DFT results

BLYP+D3 run on monoclinic Al1 P1 S4 in #12, neutral P self-interstitial (Pᵢ), 48 atoms per supercell finished: net spin magnetic moment per cell = 1 Bohr magnetons, largest single-site spin moment (m_max) = 0.433 Bohr magnetons
r2SCAN+rVV10 run on Cs2PoBr6 in Fm-3m, In substituting for Po, 1 in 4 (remark: doubtful) finished: net spin magnetic moment per cell = 0.490 Bohr magnetons, largest single-site spin moment (m_max) = 0.046 Bohr magnetons